DFT results

Formula & Space group & Case & Theory & Volume per atom [Å3/atom] \\
\hline
Ti₂N₂O & Fmmm & - & SCAN+rVV10 & 14.0 \\
MnIn & P6/mmm & -2% uniaxial strain along [11-20] & DFT (r2SCAN) & 21.1 \\